Computed values

Task: estimate the GGA-PBEsol result for C1 Ni1 O3 [R-3c, #167] (+2% [1-100] uniaxial strain, lateral dimensions fixed) (remark: not the ground state).
Answer: net moment 0.40 μB/atom

Task: estimate the r²SCAN result for Al2 Co1 Ir2 Mn1 Ti2 [P-4m2, #115] (remark: doubtful).
Answer: energy of formation -0.83 eV/atom

Q: What does GGA-PBEsol give for Mn2SeTe [Pmmn] (remark: not the ground state)?
A: The volume is 19.7 Å³/atom.

Q: What does r²SCAN give for Cl2 Cu1 Mg2 O2 [I4/mmm, #139]?
A: The energy of formation is -1.64 eV/atom.

Task: estimate the PET-OMat-S (machine-learned potential) result for S4 Te4 V1 W3 [Pm, #6] (remark: doubtful: it includes the strain energy of another functional's geometry).
Answer: energy of formation -0.45 eV/atom

Q: What does MACE-MPA-0 (machine-learned potential) give for Fe2 Hf2 In1 [P4/mbm, #127]?
A: The volume is 16.9 Å³/atom.

Task: estimate the mBJ result for As2 Ba3 S8 [P-3m1, #164] (-1.5% isotropic strain within the (0001) plane).
Answer: onset of strong absorption (10 per μm) 3.700 eV, reflectance at 589 nm 16.70 %, refractive index at 589 nm 2.382, extinction coefficient at 589 nm 0.000, refractive index at 193 nm 2.765 and extinction coefficient at 193 nm 1.704

Task: estimate the PET-MAD-S 1.6 (machine-learned potential) result for ordered Cs0.5Rb0.5CdBi [P4mm, #99] (lattice parameters set to CsRbMg2Bi2 values).
Answer: elastic constant C44 7.61 GPa, Poisson's ratio (Hill average) 0.256, longitudinal speed of sound in a polycrystal 2.183 km/s, transverse speed of sound in a polycrystal 1.251 km/s and elastic Debye temperature 123.9 K

Q: What does GGA-PBEsol give for ordered Pd2In0.5Ga2.5 [Cm, #8]?
A: The density of states within about 0.2 eV of the Fermi level is 0.289 states/eV per atom.

Q: What does GGA-PBEsol give for Ag3 Te4 V1 [P-43m, #215]?
A: The computed smallest direct gap is 0.742 eV.

Q: What does r²SCAN give for K2SnSeTe [P21/m]?
A: The extinction coefficient at 589 nm is 0.834, the refractive index at 193 nm is 1.352 and the extinction coefficient at 193 nm is 1.372.

Task: estimate the DFT-LDA result for Pd1 Te1 [F-43m, #216] (remark: doubtful: it includes the strain energy of another functional's geometry).
Answer: energy relative to the P63/mmc structure 299.8 meV/atom

Q: What does r²SCAN give for CdMnTe2 [Cm] (+2% biaxial strain in the (001) plane)?
A: The net moment is 0.00 μB/atom.

Task: estimate the HSE result for NaScW2O8 [P-3m1] (on the lattice of NaAlW2O8).
Answer: mean distance to the nearest neighbour 1.837 Å and mean distance from the Sc site to its 6 nearest neighbours 2.041 Å

Task: estimate the r²SCAN result for Au1 Ni1 Sn1 [P-62m, #189] (+0.8% isotropic strain within the (11-20) plane).
Answer: strain normal to the (11-20) plane -1.329 %

Task: estimate the GGA-PBEsol result for P1 Sb1 Si1 Zn1 [I2_12_12_1, #24].
Answer: mean electron mass 0.14 m_e